Computed values

A surface Zr atom (bonded to 6 O, and to S of the adsorbate; 1.7 Å below the adsorbate-free surface's top heavy atom; one of 2 alike) beside the adsorbed product of the step OH* + EtSH → SEt* + H2O on hydroxylated monoclinic ZrO2(-111), with 4.5 bridging OH per nm² (coverage 0.75 per nm²) was studied in r²SCAN ΔSCF on r²SCAN+rVV10 geometries (remark: its lab check passed, but had no case like this; the product may have lower forms; less sure for a transition metal in a compound), where its binding energy offset of the zirconium 3d5/2 photoemission peak from the substrate's own peak equals -0.11 eV, its initial-state contribution to the Zr 3d5/2 core-level shift relative to the substrate peak equals -0.01 eV and its final-state contribution to the Zr 3d5/2 core-level shift relative to the substrate peak equals -0.10 eV.